First-principles data

cubic yttrium aluminum nitride Y₆Al₂N in Fm3̄m, no. 225 was studied in isotropic Eliashberg theory in r2SCAN, where its superconducting temperature by isotropic Eliashberg theory equals 4.5 K. Within r2SCAN+rVV10, tetragonal cadmium diphosphide (CdP₂) in I4₁22, no. 98 is found to have a shear modulus of 29 GPa and a Young's modulus of 74 GPa. Within r2SCAN+rVV10, tetragonal zinc cyanamide (ZnCN₂) in I4̄m2, no. 119 is found to have a theoretical least direct gap of 3.91 eV. rhombohedral aluminum tungsten nitride Al₂WN₄ in R3̄, no. 148 was studied in r2SCAN, where its shear modulus equals 63 GPa and its Young's modulus equals 170 GPa.